Relaxed structures from a DFT study of interstitial Ni at the perfect basal screw dislocation in GaN (P63mc)

They can include metastable forms and reference structures, such as a clean host or a free molecule. Learned potentials proposed many of the starting structures, and made any amorphous part.

The defect in the dipole's cell (Ga288N288Ni, charge +2, net moment 2 μB), relaxed in r2SCAN:
577
Lattice="16.6421 -15.5336 1.5917 16.5744 15.5336 -1.592 0 0 12.7345" pbc="T T T"
N 23.264 7.49 -0.733
Ga 10.374 8.065 -0.614
N 12.213 7.444 -0.465
Ga 21.423 8.124 -0.545
N 21.435 10.066 -0.508
Ga 12.222 10.66 -0.469
N 21.416 4.932 -0.446
Ga 12.222 5.493 -0.413
N 17.741 7.465 -0.42
Ga 15.899 8.094 -0.401
N 15.905 10.043 -0.395
Ga 17.741 10.69 -0.399
N 15.905 4.864 -0.321
Ga 17.732 5.52 -0.343
N 17.738 12.638 -0.32
Ga 15.903 13.268 -0.287
N 12.206 2.263 -0.187
N 17.724 2.273 -0.161
Ga 15.884 2.917 -0.157
N 15.931 -0.318 0.136
N 21.38 -0.312 0.145
Ga 17.75 0.328 0.111
Ga 12.24 0.319 0.177
N 3.859 2.281 0.214
Ga 29.742 2.916 0.191
N 17.763 -2.902 0.331
Ga 15.92 -2.269 0.3
N 26.028 2.271 0.287
N 12.246 -2.911 0.385
Ga 21.46 -2.274 0.431
N 10.431 -0.318 0.374
Ga 10.412 -2.26 0.526
N 10.403 -5.481 0.637
Ga 7.609 2.906 0.566
N 7.612 4.857 0.623
Ga 26.082 5.547 0.582
Ga 23.304 -4.87 0.685
N 23.303 -2.885 0.696
Ga 24.295 3.075 0.679
Ga 6.701 -4.831 0.921
N 24.229 4.952 0.87
Ga 24.201 8.106 0.851
N 27.023 -5.513 0.963
N 6.692 -2.881 0.956
Ga 9.443 5.484 0.974
N 9.432 7.443 0.967
Ga 27.038 -2.283 1.103
Ga 20.48 5.562 1.149
N 20.498 7.493 1.065
Ga 13.141 8.078 1.133
N 13.146 10.028 1.126
Ga 20.505 10.694 1.105
N 28.862 -2.92 1.228
Ga 4.856 -2.26 1.171
N 9.393 2.252 1.244
N 13.151 4.856 1.2
N 14.981 7.451 1.192
Ga 18.655 8.115 1.165
N 18.664 10.058 1.184
Ga 14.985 10.674 1.2
N 27.03 -0.322 1.272
Ga 6.645 0.357 1.318
N 20.48 2.283 1.331
N 18.663 4.876 1.252
Ga 14.982 5.502 1.259
N 14.982 12.624 1.29
Ga 18.662 13.275 1.28
N 4.839 -0.311 1.393
Ga 28.869 0.317 1.429
Ga 13.134 2.909 1.395
Ga 18.629 2.929 1.403
N 32.537 -0.316 1.469
Ga 1.152 0.332 1.487
N 14.971 2.269 1.451
N 14.995 -13.263 1.728
N 18.715 -0.312 1.734
Ga 14.997 0.322 1.708
Ga 20.536 0.347 1.741
Ga 18.679 -12.609 1.757
N 13.177 -0.321 1.784
N 28.796 2.26 1.775
Ga 4.794 2.929 1.845
N 18.693 -10.658 1.916
Ga 15.011 -10.03 1.918
N 15.007 -2.909 1.907
Ga 18.678 -2.269 1.912
Ga 26.975 2.915 1.919
N 13.17 -10.674 1.975
Ga 20.531 -10.022 2.007
N 15.001 -8.081 1.991
Ga 18.684 -7.447 2.014
N 18.689 -5.494 2.006
Ga 15.003 -4.858 1.992
N 20.518 -2.921 2.008
Ga 13.167 -2.269 1.951
Ga 9.445 0.323 1.957
N 6.59 2.249 2.031
N 20.529 -8.068 2.108
Ga 13.164 -7.442 2.052
N 13.166 -5.496 2.068
Ga 20.524 -4.883 2.077
Ni 23.862 1.082 2.115
N 26.977 4.851 2.145
N 9.472 -8.056 2.208
Ga 9.471 -4.843 2.244
N 9.463 -2.897 2.158
Ga 6.661 5.486 2.205
Ga 24.237 -7.456 2.323
N 24.245 -5.477 2.314
Ga 24.302 -2.45 2.305
N 24.475 -0.51 2.433
N 7.633 -5.48 2.491
Ga 7.641 -2.246 2.539
N 23.173 2.593 2.522
Ga 23.268 5.495 2.524
N 23.269 7.446 2.462
Ga 26.116 -4.915 2.558
N 10.39 4.851 2.605
Ga 10.378 8.052 2.578
Ga 21.433 8.109 2.647
N 26.123 -2.964 2.666
N 21.404 4.93 2.745
N 12.218 7.439 2.719
N 21.438 10.055 2.678
Ga 12.233 10.647 2.719
N 3.924 -2.891 2.763
Ga 29.792 -2.28 2.847
N 7.689 -0.304 2.757
Ga 10.377 2.906 2.833
Ga 12.224 5.489 2.77
Ga 17.737 5.516 2.843
N 17.742 7.462 2.764
Ga 15.9 8.092 2.784
N 15.905 10.041 2.789
Ga 17.741 10.689 2.786
Ga 21.305 3.013 2.889
N 15.908 4.864 2.863
N 17.739 12.637 2.865
Ga 15.904 13.266 2.898
N 29.784 -0.327 3.014
Ga 3.903 0.345 3.034
Ga 26.238 0.284 2.965
N 12.205 2.263 2.995
N 17.729 2.274 3.023
Ga 15.889 2.916 3.026
N 2.078 -0.31 3.053
Ga 31.618 0.321 3.078
N 17.754 -13.256 3.326
Ga 15.924 -12.618 3.333
N 15.936 -0.319 3.314
Ga 17.758 0.328 3.291
N 21.459 -0.399 3.433
Ga 12.239 0.318 3.359
N 3.859 2.28 3.397
Ga 29.742 2.912 3.374
N 15.93 -10.67 3.497
Ga 17.767 -10.029 3.513
N 17.769 -2.905 3.515
Ga 15.924 -2.27 3.483
N 25.996 2.222 3.53
N 21.461 -10.652 3.6
Ga 12.25 -10.031 3.591
N 12.233 -8.085 3.65
N 17.763 -8.079 3.598
Ga 15.923 -7.444 3.584
N 15.928 -5.494 3.586
Ga 17.763 -4.86 3.589
N 12.245 -2.914 3.568
Ga 21.38 -2.378 3.63
N 10.43 -0.319 3.557
Ga 21.459 -7.453 3.716
N 21.463 -5.484 3.703
Ga 12.242 -4.858 3.665
Ga 10.411 -2.262 3.709
Ga 7.608 2.904 3.749
Ga 10.401 -7.432 3.796
N 10.402 -5.488 3.825
N 7.612 4.856 3.806
Ga 26.052 5.499 3.781
N 23.3 -8.085 3.892
Ga 23.303 -4.889 3.9
N 23.292 -2.871 3.919
Ga 23.277 -0.361 3.961
Ga 24.2 8.098 4.033
Ga 6.701 -4.833 4.106
N 6.691 -2.883 4.141
N 24.214 4.842 4.112
N 27.034 -5.531 4.162
Ga 24.215 2.898 4.182
Ga 9.444 5.478 4.161
N 9.435 7.435 4.157
Ga 27.055 -2.322 4.314
N 20.5 7.481 4.256
Ga 13.142 8.074 4.32
Ga 18.657 8.109 4.35
N 13.149 10.024 4.317
Ga 20.506 10.691 4.287
N 28.88 -2.936 4.417
Ga 4.856 -2.261 4.355
N 9.392 2.251 4.426
N 13.151 4.855 4.384
N 18.665 4.874 4.44
Ga 14.982 5.501 4.442
Ga 20.486 5.547 4.355
N 14.982 7.449 4.376
N 18.666 10.054 4.367
Ga 14.987 10.67 4.386
N 27.097 -0.369 4.528
Ga 6.644 0.356 4.502
N 20.472 2.266 4.513
N 14.988 12.62 4.477
Ga 18.663 13.273 4.465
N 4.838 -0.312 4.576
Ga 28.905 0.308 4.647
N 14.97 2.268 4.631
Ga 13.134 2.908 4.577
Ga 18.632 2.928 4.597
N 32.539 -0.318 4.653
Ga 1.154 0.331 4.671
N 14.995 -13.265 4.909
Ga 18.678 -12.611 4.94
N 18.689 -0.32 4.915
Ga 14.997 0.32 4.886
Ga 20.499 0.333 4.937
N 13.176 -0.322 4.965
N 28.813 2.254 4.96
Ga 4.794 2.928 5.029
N 18.692 -10.66 5.1
Ga 15.01 -10.032 5.102
N 15.006 -2.91 5.089
Ga 13.166 -2.27 5.133
Ga 18.671 -2.275 5.11
Ga 9.444 0.322 5.139
Ga 26.997 2.908 5.122
N 13.169 -10.678 5.159
Ga 20.529 -10.026 5.191
N 15.001 -8.083 5.174
Ga 18.683 -7.45 5.199
Ga 13.163 -7.445 5.235
N 18.684 -5.499 5.192
Ga 15.002 -4.86 5.175
N 20.508 -2.933 5.244
N 6.59 2.248 5.215
N 20.527 -8.074 5.291
N 13.166 -5.499 5.25
Ga 20.519 -4.89 5.291
N 9.462 -2.899 5.341
N 26.987 4.845 5.335
N 9.461 -8.09 5.395
Ga 9.47 -4.845 5.428
Ga 6.662 5.481 5.391
Ga 24.239 -7.471 5.511
N 24.249 -5.501 5.502
N 24.364 -0.479 5.489
Ga 24.313 -2.423 5.602
N 23.267 7.451 5.645
N 7.633 -5.487 5.673
Ga 26.113 -4.925 5.75
Ga 7.64 -2.246 5.722
Ga 23.264 5.508 5.713
N 23.205 2.187 5.829
N 10.39 4.848 5.79
Ga 10.376 8.056 5.769
Ga 21.431 8.111 5.831
N 26.129 -2.978 5.865
N 3.924 -2.894 5.946
N 7.688 -0.305 5.94
N 21.431 4.869 5.924
N 12.216 7.439 5.904
N 17.741 7.46 5.948
N 21.438 10.056 5.862
Ga 12.226 10.649 5.906
Ga 29.8 -2.286 6.039
Ga 10.377 2.903 6.017
N 15.905 4.863 6.047
Ga 12.223 5.489 5.954
Ga 17.733 5.515 6.027
Ga 15.9 8.091 5.968
N 15.906 10.04 5.975
Ga 17.743 10.686 5.971
N 17.741 12.634 6.05
Ga 26.116 0.29 6.107
Ga 21.407 2.922 6.066
Ga 15.906 13.265 6.085
N 2.079 -0.311 6.238
N 29.809 -0.335 6.217
Ga 3.904 0.344 6.218
N 12.205 2.261 6.178
N 17.72 2.271 6.204
Ga 15.884 2.916 6.209
Ga 31.631 0.321 6.27
N 17.755 -13.257 6.509
Ga 15.926 -12.619 6.516
N 15.923 -0.321 6.497
Ga 12.237 0.318 6.541
Ga 17.741 0.327 6.471
N 21.468 -0.335 6.578
N 3.859 2.279 6.581
Ga 29.753 2.914 6.561
N 15.93 -10.67 6.68
Ga 17.768 -10.029 6.698
N 17.757 -2.909 6.703
Ga 15.917 -2.271 6.669
N 10.428 -0.32 6.738
N 26.01 2.226 6.698
N 21.46 -10.654 6.785
Ga 12.252 -10.031 6.774
N 12.233 -8.085 6.833
N 17.763 -8.079 6.784
Ga 15.923 -7.446 6.767
N 15.925 -5.496 6.77
Ga 12.24 -4.861 6.847
Ga 17.759 -4.862 6.775
N 12.243 -2.916 6.75
Ga 21.459 -2.298 6.823
Ga 23.266 0.331 6.795
Ga 21.458 -7.464 6.903
N 21.461 -5.51 6.891
Ga 10.411 -2.262 6.891
Ga 7.609 2.903 6.934
Ga 10.397 -7.441 6.975
N 10.4 -5.495 7.005
N 7.612 4.853 6.991
Ga 26.054 5.505 6.964
N 23.301 -8.094 7.08
Ga 23.299 -4.909 7.09
N 23.281 -2.956 7.11
Ga 24.203 8.105 7.215
Ga 6.702 -4.834 7.288
N 6.692 -2.884 7.323
Ga 24.228 2.916 7.282
N 24.217 4.851 7.283
Ga 9.445 5.477 7.346
N 9.435 7.431 7.343
N 27.028 -5.527 7.356
N 20.502 7.464 7.432
Ga 4.856 -2.262 7.538
Ga 27.053 -2.299 7.499
Ga 20.493 5.521 7.518
Ga 13.14 8.078 7.504
Ga 18.661 8.103 7.531
N 13.146 10.028 7.502
Ga 20.506 10.693 7.47
N 28.874 -2.934 7.604
N 9.393 2.25 7.611
N 13.147 4.856 7.569
N 18.662 4.874 7.621
Ga 14.979 5.502 7.625
N 14.98 7.451 7.56
N 18.668 10.05 7.551
Ga 14.984 10.672 7.569
Ga 18.663 13.274 7.649
N 27.066 -0.349 7.667
Ga 6.645 0.356 7.686
N 20.46 2.268 7.694
N 14.983 12.622 7.661
N 4.839 -0.313 7.761
N 32.546 -0.319 7.843
Ga 28.878 0.311 7.817
N 14.965 2.268 7.814
Ga 13.13 2.91 7.761
Ga 18.633 2.928 7.771
Ga 1.158 0.331 7.857
N 15.004 -13.265 8.095
Ga 18.679 -12.612 8.123
N 13.169 -0.323 8.148
N 18.675 -0.322 8.089
Ga 14.987 0.321 8.068
Ga 20.482 0.338 8.092
N 28.817 2.258 8.141
Ga 4.794 2.927 8.213
N 13.174 -10.676 8.341
N 18.692 -10.661 8.283
Ga 15.013 -10.03 8.285
N 15.002 -2.912 8.273
Ga 13.163 -2.271 8.317
Ga 18.679 -2.275 8.285
Ga 9.445 0.322 8.323
Ga 26.999 2.911 8.286
Ga 20.53 -10.027 8.377
N 15.001 -8.082 8.358
Ga 13.164 -7.444 8.418
Ga 18.687 -7.445 8.383
N 13.165 -5.498 8.434
N 18.691 -5.492 8.375
Ga 15.001 -4.861 8.359
N 20.521 -2.907 8.407
N 24.322 -0.344 8.449
N 6.59 2.247 8.4
N 20.527 -8.077 8.48
Ga 20.527 -4.867 8.463
N 9.464 -2.898 8.524
N 26.992 4.851 8.513
N 9.462 -8.084 8.579
Ga 9.472 -4.844 8.609
Ga 6.661 5.482 8.574
Ga 24.241 -7.471 8.699
N 24.25 -5.513 8.689
Ga 24.259 -2.291 8.685
N 23.267 7.462 8.824
N 7.635 -5.482 8.855
Ga 26.09 -4.883 8.927
Ga 7.642 -2.246 8.905
Ga 23.263 5.521 8.878
Ga 10.371 8.071 8.946
N 26.079 -2.925 9.035
N 23.181 2.233 8.972
N 10.39 4.847 8.975
Ga 21.429 8.112 9.006
N 21.437 10.057 9.043
N 3.925 -2.893 9.13
N 7.69 -0.305 9.123
N 21.427 4.885 9.107
Ga 12.221 5.494 9.138
N 12.211 7.445 9.088
N 17.739 7.462 9.129
Ga 12.218 10.66 9.086
Ga 29.794 -2.28 9.221
Ga 26.074 0.311 9.243
Ga 10.378 2.903 9.203
Ga 21.384 2.943 9.238
N 15.902 4.865 9.229
Ga 17.73 5.517 9.205
Ga 15.899 8.093 9.15
N 15.906 10.042 9.158
Ga 17.742 10.687 9.152
N 17.739 12.635 9.232
Ga 15.904 13.267 9.266
N 2.081 -0.311 9.424
N 29.795 -0.329 9.391
Ga 3.905 0.345 9.403
Ga 31.622 0.322 9.45
N 12.206 2.262 9.364
N 17.713 2.273 9.383
Ga 15.879 2.918 9.389
Ga 17.724 0.329 9.642
N 17.759 -13.257 9.694
Ga 15.931 -12.617 9.701
N 15.912 -0.322 9.677
N 21.433 -0.314 9.745
Ga 12.239 0.318 9.727
Ga 29.756 2.916 9.739
Ga 15.918 -2.272 9.849
Ga 23.22 0.376 9.772
N 3.86 2.28 9.766
N 15.933 -10.668 9.864
Ga 17.77 -10.026 9.881
N 12.244 -2.913 9.935
N 17.76 -2.908 9.881
N 10.43 -0.318 9.924
N 26.005 2.252 9.864
N 21.461 -10.656 9.969
Ga 12.254 -10.028 9.955
N 12.235 -8.081 10.016
N 17.765 -8.075 9.967
Ga 15.925 -7.444 9.95
N 15.926 -5.494 9.953
Ga 12.242 -4.858 10.03
Ga 17.761 -4.86 9.955
Ga 21.456 -2.278 9.994
Ga 21.462 -7.45 10.083
N 21.469 -5.491 10.067
Ga 10.412 -2.26 10.075
Ga 7.61 2.904 10.118
Ga 26.06 5.524 10.137
Ga 10.401 -7.433 10.155
N 10.402 -5.488 10.187
Ga 23.307 -4.861 10.249
N 7.612 4.855 10.175
N 23.299 -8.094 10.265
N 23.293 -2.894 10.255
Ga 24.227 2.964 10.383
N 24.22 4.89 10.448
Ga 24.204 8.118 10.392
N 27.019 -5.506 10.529
Ga 6.7 -4.83 10.47
N 6.692 -2.881 10.506
Ga 9.444 5.482 10.526
N 9.432 7.437 10.52
N 20.498 7.48 10.612
Ga 4.857 -2.259 10.722
Ga 27.031 -2.278 10.662
Ga 20.481 5.543 10.69
N 14.98 7.453 10.743
Ga 13.14 8.081 10.685
Ga 18.656 8.109 10.713
N 13.145 10.032 10.68
N 18.666 10.054 10.734
Ga 20.504 10.696 10.652
N 28.857 -2.922 10.783
N 27.04 -0.325 10.825
N 9.393 2.251 10.796
N 13.149 4.857 10.752
N 18.656 4.881 10.802
Ga 14.98 5.503 10.809
Ga 14.983 10.675 10.751
N 14.979 12.625 10.842
Ga 18.662 13.276 10.831
N 4.84 -0.311 10.945
Ga 6.646 0.357 10.87
N 20.442 2.287 10.877
Ga 13.133 2.91 10.946
Ga 18.615 2.937 10.948
N 32.541 -0.317 11.024
Ga 1.154 0.333 11.04
Ga 28.862 0.316 10.987
N 14.969 2.269 11.001
Ga 20.424 0.355 11.238
N 15.006 -13.264 11.277
Ga 18.68 -12.61 11.308
N 13.175 -0.321 11.335
N 18.644 -0.324 11.261
Ga 14.995 0.322 11.258
N 28.819 2.263 11.317
Ga 4.795 2.93 11.397
Ga 27.011 2.927 11.437
N 13.177 -10.673 11.523
N 18.693 -10.659 11.467
Ga 15.015 -10.028 11.468
N 15.003 -8.08 11.542
Ga 15.003 -4.858 11.543
N 15.005 -2.908 11.458
Ga 13.166 -2.269 11.501
Ga 18.677 -2.276 11.463
Ga 9.446 0.323 11.508
Ga 20.531 -10.023 11.558
Ga 13.166 -7.441 11.6
Ga 18.688 -7.442 11.566
N 13.167 -5.495 11.617
N 18.692 -5.488 11.558
Ga 20.529 -4.861 11.636
N 20.525 -2.902 11.583
N 24.314 -0.305 11.601
N 6.59 2.249 11.583
N 20.529 -8.071 11.659
N 9.464 -2.893 11.707
N 26.994 4.865 11.688
N 9.465 -8.068 11.76
Ga 9.473 -4.838 11.792
Ga 24.252 -2.253 11.845
Ga 6.663 5.488 11.756
Ga 24.239 -7.459 11.873
N 24.247 -5.494 11.858
N 7.636 -5.472 12.037
Ga 23.254 5.561 12.038
Ga 26.087 -4.867 12.104
Ga 7.641 -2.245 12.089
N 23.163 2.376 12.053
N 26.07 -2.904 12.214
N 10.389 4.851 12.157
N 3.924 -2.89 12.312
N 7.69 -0.304 12.308
Ga 29.789 -2.277 12.396
Ga 26.06 0.329 12.407
Ga 10.378 2.906 12.386
Ga 21.352 3.01 12.403
N 2.079 -0.31 12.606
N 29.785 -0.325 12.564
Ga 3.904 0.346 12.585
Ga 31.616 0.323 12.629
Ga 23.042 0.531 12.65
N 17.755 -13.255 12.878
Ga 15.927 -12.617 12.886
N 15.931 -10.668 13.049
Ga 12.259 -10.022 13.135
Ga 17.769 -10.026 13.064
N 17.764 -8.076 13.149
Ga 15.924 -7.443 13.134
N 15.928 -5.492 13.137
Ga 17.762 -4.857 13.139
N 21.462 -10.65 13.152
N 12.238 -8.077 13.199
N 21.47 -5.492 13.245
Ga 12.244 -4.855 13.215
Ga 21.462 -7.453 13.263
Ga 10.405 -7.423 13.336
N 23.302 -8.085 13.445
